Computed values

An O atom (of a hydroxyl; neighbours Ga at 1.86 Å (which has 4 O), In at 2.11 Å (6 O); H at 1.023 Å; 1.02 Å from the defect) at interstitial H (charge +1; as a hydroxyl; nearest metals Ga at 2.3 Å, In at 2.6 Å, In at 2.7 Å, In at 2.9 Å and In at 2.9 Å) in amorphous indium gallium zinc oxide with an atomic ratio of In:Ga:Zn = 2:3:1 was studied in r2SCAN (remark: such values missed their lab check; a learned potential made the glass), where its nuclear quadrupole coupling constant C_Q of ¹⁷O equals 6.04 MHz and its EFG tensor asymmetry equals 0.20.

An O atom (bonded to 1 Ga and 2 Zn; 3.81 Å from the defect) at an O vacancy holding one H (charge +1; as H on metal; the missing O was bonded to 2 Ga and 1 Zn; nearest metals Ga at 1.5 Å, Ga at 2.1 Å, Zn at 2.3 Å, Ga at 3.3 Å and Ga at 3.4 Å) in amorphous Ga-Zn oxide (Ga:Zn = 1:1) was studied in HSE06 on r²SCAN geometries (remark: such values missed their lab check; a learned potential made the glass), where its nuclear quadrupole coupling constant C_Q of ¹⁷O equals 5.00 MHz.

Within LAK on r²SCAN geometries, an O atom (bonded to 3 In and 1 Ga; 2.79 Å from the defect) at an O vacancy (charge +2; the missing O was bonded to 3 In and 1 Ga; nearest metals In at 2.3 Å, Ga at 2.4 Å, In at 2.5 Å, In at 3.2 Å and Ga at 3.5 Å) in amorphous oxide of In and Ga in the atomic ratio 2:1 (remark: such values missed their lab check; a learned potential made the glass) is found to have a nuclear quadrupole coupling constant C_Q of ¹⁷O of -2.93 MHz.

An O atom (bonded to 1 In, 1 Ga and 1 Zn; 3.79 Å from the defect) at interstitial H (charge -1; as a hydroxyl; nearest metals Ga at 2.4 Å, In at 2.7 Å, In at 2.7 Å, In at 2.9 Å and In at 3.1 Å) in amorphous In-Ga-Zn oxide (In:Ga:Zn = 4:1:1) was studied in r2SCAN (remark: such values missed their lab check; a learned potential made the glass; metals trap two of the electrons, and in HSE06 such forms are almost never as stable as charge +1; includes a lasting rearrangement of the glass), where its nuclear quadrupole coupling constant C_Q of ¹⁷O equals 5.11 MHz and its EFG tensor asymmetry equals 0.21.

An O atom (bonded to 4 In at 2.08 to 2.40 Å) in amorphous oxide of In and Zn in the atomic ratio 2:1 (no defects, quench #3) was studied in LAK on r²SCAN geometries (remark: such values missed their lab check; a learned potential made the glass), where its nuclear quadrupole coupling constant C_Q of ¹⁷O equals 1.98 MHz.

Within LAK on r²SCAN geometries, an O atom (bonded to 1 In and 2 Ga at 1.83 to 2.09 Å) in amorphous In-Ga oxide (In:Ga = 1:1) (defect-free, quenched sample 8) (remark: such values missed their lab check; a learned potential made the glass) is found to have a nuclear quadrupole coupling constant C_Q of ¹⁷O of 5.31 MHz.

An O atom (bonded to 1 In and 3 Zn at 1.93 to 2.18 Å) in amorphous oxide of In and Zn in the atomic ratio 1:2 (no defects, quench #5) was studied in LAK on r²SCAN geometries (remark: such values missed their lab check; a learned potential made the glass), where its nuclear quadrupole coupling constant C_Q of ¹⁷O equals -2.69 MHz.

Within HSE06 on r²SCAN geometries, an O atom (bonded to 1 Ga and 3 Zn; 2.66 Å from the defect) at an O vacancy holding two H (charge 0; as two H on metals; the missing O was bonded to 1 Ga and 3 Zn; nearest metals Ga at 1.6 Å, Zn at 2.1 Å, Zn at 2.2 Å, Zn at 3.0 Å and Zn at 3.5 Å) in amorphous oxide of Ga and Zn in the atomic ratio 1:5 (remark: such values missed their lab check; a learned potential made the glass; includes a lasting rearrangement of the glass) is found to have a nuclear quadrupole coupling constant C_Q of ¹⁷O of -2.62 MHz.